First-principles data

tungsten disulphide (WS2), Mo_W defect in a sheet, 1 in 12 / PET-OMat-S (machine-learned potential) / substitution energy: -0.2 eV
Cu3AgI4 (P-43m), Cd_Ag defect, 1 in 4 / PBEsol / substitution energy: 1.0 eV